First-principles data

r²SCAN+rVV10//rev-vdW-DF2 run on elementary step CH2CC* → CHCC* + H* at the Al/Ni-terminated (110) surface of NiAl (remark: the same calculation in rev-vdW-DF2 missed its lab check) finished: ETS − EIS, with the adsorbed reactant as initial state = 1.26 eV
ωB97X-D3(BJ) run on gaseous SiH3(NSi2H6)⁻, doublet, anion of: trisilylamine (TSA) (remark: the ion is at best metastable) finished: largest H-Si-N angle (at the central atom) = 109 degrees